Calculated properties

| Compound | Theory | Remark | Activation energy from the adsorbed reactant [eV] |
|---|---|---|---|
| CH3C(O)CHCHCHC(ads) → CH2C(O)CHCHCHC(ads) + H(ads) on the Rh(211) surface | rev-vdW-DF2 | this method missed its lab check | 0.67 |
| H-elimination step cyclo[CCCHCHCH]* → cyclo[CCCCHCH]* + H* on an IrAl(110) slab with Al/Ir termination | r2SCAN+rVV10//rev-vdW-DF2 | the same calculation in rev-vdW-DF2 missed its lab check | 1.59 |
| dissociation of adsorbed SiF3 into adsorbed SiF2 and an adsorbed F atom on Si-terminated PtSi(011) (axes b < a < c) | RPBE//rev-vdW-DF2 | - | 0.92 |
| surface reaction SiHI2_ads → SiHI_ads + I_ads on tetragonal MoSi2(110) terminated by both Mo and Si atoms | rev-vdW-DF2 | this method missed its lab check | 0.22 |